Calculations on the (101) face of ordered GaSb0.5P0.5 [I-42d] with r2SCAN+rVV10 yield a surface energy per unit area of 1.02 J/m^2.
With HSE06, as a correction to r2SCAN, we obtain for the (210) face of BaLa7Mg5Nb3O24 [P1] an EA (HSE06) of 2.06 eV and a HSE06 ionization potential of 6.90 eV.
With DFT-r2SCAN, we obtain for Mo5B6 [Cmmm] a calculated density of 8.35 g/cm^3, a signed distance to the hull of all other phases (positive above) of 41 meV per atom, an atomisation energy per atom of 6.40 eV/atom and an electronic density of states at the Fermi level N(E_F) of 0.39 per eV per atom.
Calculations on ordered Hf0.5Zr0.5O2 [P2_1/c] with DFT-r2SCAN yield a formation energy of a surface O vacancy of 6.18 eV.
With DFT-r2SCAN, we obtain for Nb2AuAl3 [P6_3/mmc] a total magnetic moment per atom of 0.00 μB/atom.
Calculations on LiScS2 [R-3m] with r2SCAN+rVV10 yield a calculated density of 2.72 g/cm^3, a signed distance to the hull of all other phases (positive above) of -92 meV per atom and an atomisation energy per atom of 5.03 eV/atom.
Calculations on Cd4Sn4O11 [P1] with DFT-r2SCAN yield a computed electronic band gap of 1.35 eV.
Calculations on Cs3Sr2Cl7 [I4/mmm] with DFT-r2SCAN yield a bulk modulus B_0 of 19 GPa.